At the r2SCAN ΔSCF on r2SCAN+rVV10 geometries level, a surface Al atom (bonded to 5 O, and to Cl of the adsorbate; 1.6 Å below the adsorbate-free surface's top heavy atom) beside reacted SiMe3Cl (split into C3H9Si (on O) and Cl (on Al)) on hydroxylated (1-102)-oriented α-Al2O3 slab with 4.1 singly coordinated and 4.1 bridging OH groups per nm² (areal coverage of 0.82 per square nanometer) (remark: its lab check passed, but had no case like this; its calibration, in a metal, may not carry over; other products may be lower) shows a core-level Al 2p3/2 binding energy (from the vacuum level of the adsorbate-free surface, calibrated to one measured line) of 79.21 eV.

At the RPBE ΔSCF on r2SCAN+rVV10 geometries level, a surface Al atom (bonded to 6 Al, and to C and Co of the adsorbate; 0.3 Å above the adsorbate-free surface's top heavy atom) beside the adsorbed product of the step Co(C5H5)(CO)* → Co(C5H5)* + CO* (earlier: CoCp(CO)2 dissociates at its bond to CO) on adsorbate-free Al (111) facet (areal coverage of 0.91 per square nanometer) (remark: its lab check passed, but had no case like this; the product may have lower forms) shows a core-level Al 2p3/2 binding energy (from the Fermi level, calibrated to one measured line) of 72.80 eV and a core-level Al 2p3/2 binding-energy shift (relative to the substrate's own line) of 0.15 eV.

At the r2SCAN ΔSCF on r2SCAN+rVV10 geometries level, a surface Al atom (bonded to 3 N, and to C of the adsorbate; 1.7 Å below the adsorbate-free surface's top heavy atom; Al-N 1.90 to 1.91 Å, Al-adsorbate C 2.08 Å) beside intact adsorbed GaMe3 on AlN (0001) face with adsorbed fluorine (F/top-layer Al atomic ratio = 0.75) (areal coverage of 1.00 per square nanometer) (remark: its lab check passed, but had no case like this; the slab has an unscreened polarization field; the slab's own field lowers the top's lines by roughly 0.55 eV against the substrate's; its calibration, in a metal, may not carry over; at best metastable, as a reacted form is lower; a bond of the surface opens) shows a core-level Al 2p3/2 binding energy (from the vacuum level of the adsorbate-free surface, calibrated to one measured line) of 79.90 eV.

At the r2SCAN ΔSCF on r2SCAN+rVV10 geometries level, an Al atom (in C2H6Al; bonded to 2 C, and to Si of the surface) of the adsorbed product of the step Si-H* + AlMe3 → Si-AlMe2* + CH4 on Si0.5Ge0.5(100)-(2×1), with one H on each dimer atom (coverage 0.82 per nm²) (remark: its lab check passed, but had no case like this; one random arrangement of the alloy; its calibration, in a metal, may not carry over; the product may have lower forms) shows a core-level Al 2p3/2 binding energy (from the vacuum level of the adsorbate-free surface, calibrated to one measured line) of 77.98 eV.